First-principles data

1. α-quartz SiO₂ (space group P3₂21, No. 154), complex formed by a tin dopant on a silicon site and interstitial sodium, charge 0, spin 1/2, about C1 symmetry, nucleus: O with 1 Si at 1.59 Å, 1 Sn at 2.03 Å and 1 Na at 2.19 Å, 2.03 Å from the atom with the most spin: DD-PBE0 on HSE06 geometries isotropic part of the ¹⁷O hyperfine tensor -22.4 MHz, electron–nuclear dipolar coupling constant T for ¹⁷O (A∥ = A_iso + 2T) -4.17 MHz, quadrupolar coupling constant χ of oxygen-17 -5.16 MHz, site spin magnetisation (Voronoi-cell integration) 0.025 electrons
2. clean Si(001)-2×1, band of the antisymmetric Sn-H stretch of SnH2 bonded to Ge (one mode per cell) at the reacting site after the step SnH4(g) → SnH3* + H* (at neighbouring atoms of two dimers in one row (bare Si and bare Ge)), 2.4 nm² cell: r2SCAN+rVV10 (remark: not checked against measurements; the product may have lower forms) infrared intensity per cell for polarization perpendicular to the surface 4.2 km/mol